| Formula | Space group | Theory | Shear modulus [GPa] | Elastic modulus [GPa] |
|---|---|---|---|---|
| Cu3NbSe2S2 | #35 | r²SCAN | 26 | 65 |
| Cs2NaGdI6 | #225 | r²SCAN | 7 | 19 |
| Re4As5S4 | F-43m | r²SCAN | 60 | 150 |
| Sc16MgAl47 | #139 | r²SCAN | 81 | 188 |